MoZrN2 (P-6m2) was studied in PBEsol (remark: without LO-TO splitting), where its highest optical phonon frequency at Γ equals 553 cm-1. Within PBEsol, WZ InAs (+2% (0001) biaxial strain) is found to have a softest optical mode frequency at q = 0 (negative if unstable) of 38.08 cm-1. Within PBE, ZrSnO$_4$ (Cmmm) (-3% (010) biaxial strain) is found to have an average volume per atom of 12.1 A^3/atom. Within PBEsol, In$_2$Al$_3$P$_2$As$_3$ (R3m) (under 8 GPa pressure) is found to have an average volume per atom of 21.7 A^3/atom. Within PBE, B2 PdIn (+1% (001) biaxial strain) is found to have a ρ$_{calc}$ of 10.12 g/cm3, an average distance from each atom to its closest neighbor of 2.868 Å, a minimum distance from In to its nearest neighbors of 2.868 Å, a d$_{max}$ from In to its first coordination shell of 2.868 Å and a strain perpendicular to the (001) plane of -1.437 %. Within optB88-vdW, Co$_5$Rh (Pmm2) is found to have a net spin moment of 1.45 μ_B/atom. Sb (Pm-3m) was studied in PBE, where its N(E$_F$) equals 0.492 states/eV per atom and its Fermi velocity averaged over the Fermi surface equals 15.90 10⁵ m/s. MnS (Cmc21) (-1.5% uniaxial strain along [100]) was studied in PBE, where its largest atomic spin magnetic moment equals 4.029 μ_B, its E$_{strain}$ equals 0.825 meV per atom and its stress along the uniaxial loading direction (positive for tension) equals -0.786 GPa. Measurements on unstrained MnS (α, Fm-3m) find an ordered moment of 5 μB (for Mn, 4.2 K). Cs6OCl4 (R-3c) was studied in HSE06, where its theoretical smallest direct gap equals 3.084 eV. AlB2As3 (Cmc21) (at 16 GPa) was studied in LDA, where its electronic DOS in a window of about ±0.4 eV centered on the Fermi energy equals 0.053 states/eV per atom. Within GFN1-xTB (tight binding), MoWSSe$_3$ (P3m1) (ε_[0001] = +1.5%, uniaxial) (remark: doubtful: it relaxed to a cell whose proportions differ from the given one's by over 8%) is found to have a theoretical E$_{gap}$ of 0.89 eV. Within PBEsol, ordered MoGe$_{0.5}$Si$_{1.5}$ (Amm2) (ε_[100] = -0.8%, uniaxial) is found to have an electronic DOS in a window of about ±0.2 eV centered on the Fermi energy of 0.101 states/eV per atom, an E$_{strain}$ of 1.226 meV per atom and a stress along the uniaxial loading direction (positive for tension) of -3.499 GPa. Be3ZnO3Se (Pm) (on the lattice of Be3ZnO3S) was studied in PBEsol (remark: doubtful: the gap is so narrow that the bands may be crossed or inverted), where its theoretical smallest direct gap equals 0.086 eV. TiHfCN (P4/mmm) (+1% (001) biaxial strain) was studied in PBE, where its softest optical mode frequency at q = 0 (negative if unstable) equals 215.4 cm-1. CdMnSeTe (R3m) was studied in PBEsol (remark: not the ground state), where its largest atomic spin magnetic moment equals 4.298 μ_B. Li$_3$Bi (P6$_3$/mmc) was studied in PBE+D3, where its theoretical smallest direct gap equals 0.893 eV. Ag (Fm-3m) was studied in PBE, where its incompressibility equals 87 GPa. In experiments on Ag (Fm-3m), the bulk modulus is 101 GPa. Ge$_2$InScTe$_5$ (P3m1) was studied in PBE, where its electronic DOS in a window of about ±0.2 eV centered on the Fermi energy equals 0.417 states/eV per atom. PdNiTe$_4$ (P2/m) (-1.5% (001) biaxial strain) was studied in PBE+D3(BJ), where its unit cell dimension a equals 4.996 Å, its b equals 3.871 Å, its lattice parameter c equals 6.961 Å, its ρ$_{calc}$ equals 8.332 g/cm3, its average distance from each atom to its closest neighbor equals 2.599 Å and its minimum distance from Pd to its nearest neighbors equals 2.693 Å. Within MACE-MPA-0 (machine-learned potential), ordered W$_{0.25}$Mo$_{0.75}$S$_2$ (Pm) (remark: doubtful: it includes the strain energy of another functional's geometry) is found to have a formation energy from the elements of -0.67 eV per atom. Within PET-OMat-S (machine-learned potential), Ir$_5$CoAl$_6$ (Cmmm) is found to have an average volume per atom of 13.4 A^3/atom. TaO (Pm-3m) was studied in r2SCAN, where its ρ$_{calc}$ equals 13.16 g/cm3, its average distance from each atom to its closest neighbor equals 2.104 Å, its unit cell dimension a equals 4.208 Å and its mean bond length between the Ta site and its 4 nearest neighbours equals 2.104 Å. Within PBEsol, K$_2$ZnHgBr$_6$ (P4/mmm) (under 4.5 GPa pressure) is found to have a unit cell dimension a of 5.159 Å, a lattice parameter c of 10.30 Å, a ρ$_{calc}$ of 4.988 g/cm3, an average distance from each atom to its closest neighbor of 2.717 Å and a mean bond length between the Zn site and its 6 nearest neighbours of 2.528 Å. GaCl$_2$ (Pnna) (+3% (001) biaxial strain) was studied in PBEsol (remark: doubtful), where its conduction-band effective mass equals 1.31 m₀.